DFT results

At the harmonic transition-state theory on rev-vdW-DF2 level, AlHI* dissociation to AlI* + H* at the (110) surface of molybdenum (remark: this method missed its lab check on barriers; an adsorbate has partly split) shows a log10 of the forward rate constant in s⁻¹ at 200 °C of 12.9, a log10 of the forward rate constant in s⁻¹ at 300 °C of 12.9 and a log10 of the forward rate constant in s⁻¹ at 400 °C of 12.9. According to harmonic transition-state theory on r2SCAN+rVV10//rev-vdW-DF2, CHCCHC* dissociation to 2 CHC* on Ru(0001) (remark: the same calculation in rev-vdW-DF2 missed its lab check on barriers) has a log10 of the forward rate constant in s⁻¹ at 200 °C of 1.0, a log10 of the forward rate constant in s⁻¹ at 300 °C of 3.2, a log10 of the forward rate constant in s⁻¹ at 400 °C of 4.8 and a common logarithm of the rate constant of the back reaction in s⁻¹ per site, at 300 °C and unit coverages of 1.1. At the harmonic transition-state theory on RPBE//rev-vdW-DF2 level, the reaction RhCl(CO)2* → Rh(CO)2* + Cl* on Rh(111) precovered with 4.0 NH per nm² (1.01 nm² cell) (remark: may be too fast, as any rise to the separated fragments isn't counted) shows a log10 of the forward rate constant in s⁻¹ at 200 °C of 8.9, a log10 of the forward rate constant in s⁻¹ at 300 °C of 9.7, a log10 of the forward rate constant in s⁻¹ at 400 °C of 10.2 and a log10 γ (reaction probability per gas-phase collision with the surface, no blocking by the layer, 300 °C) of 0.0. According to harmonic transition-state theory on r2SCAN+rVV10//rev-vdW-DF2, C₂H₄* dissociation to CH₂CH* + H* at the (111) surface of iridium (remark: the same calculation in rev-vdW-DF2 missed its lab check on barriers) has a log10 of the forward rate constant in s⁻¹ at 200 °C of 11.7, a log10 of the forward rate constant in s⁻¹ at 300 °C of 11.8, a log10 of the forward rate constant in s⁻¹ at 400 °C of 12.0, a common logarithm of the rate constant of the back reaction in s⁻¹ per site, at 300 °C and unit coverages of 8.8 and a log10 of the probability of reaction per surface impingement from the gas at 300 °C of 0.0.